DFT results

BrI3Sn (space group P21, monoclinic), 1 GPa | r2SCAN+D3(BJ) (remark: doubtful) | calculated band gap: 2.0 eV
Cd3Mg3S4Se2 (space group P4mm, tetragonal) | HSE06 | calculated band gap: 1.5 eV
AlInPSb (space group P2221, orthorhombic) | HSE06 | calculated band gap: 0.9 eV
CdF6Si (space group R-3, rhombohedral), ε_biax = +2% in the (10-10) plane, all other strains zero | LDA | calculated band gap: 4.7 eV
HgInBiSe (space group R3m) | HSE06 | calculated band gap: 0.0 eV
CdZn5S4Se2 (space group P3m1), +3.38% shear strain between [11-20] and [1-100] | r²SCAN | calculated band gap: 1.2 eV
Ag8Ni (space group I4/mmm, tetragonal) | HSE03 | calculated band gap: 0.0 eV
Cs2Rb2HFBr2 (space group P2/m) | HSE06 | calculated band gap: 4.4 eV
NaLuPo2 (space group R-3m), +1.6% uniaxial strain along [11-20] | HSE06 | calculated band gap: 1.7 eV
CsRbSn2O3 (space group R-3m), at 3 GPa | HSE06 | calculated band gap: 1.5 eV
HfTi3Pd2 (space group P4mm) | HSE06 | calculated band gap: 0.0 eV
Ag6CaIn2Sr3 (space group Pm, monoclinic) | GAM | calculated band gap: 0.0 eV
Bi2CaIn (space group C2/m, monoclinic) | HSE06 | calculated band gap: 0.0 eV
Au2KNaTe2 (space group P-3m1, trigonal), same cell size and shape as KNaAg2Te2 | PBEsol+D3 | calculated band gap: 0.0 eV
TiCu2Al (space group P63/mmc) | LDA | calculated band gap: 0.0 eV
Pd3TaTi4 (space group P4/mmm, tetragonal) | LDA | calculated band gap: 0.0 eV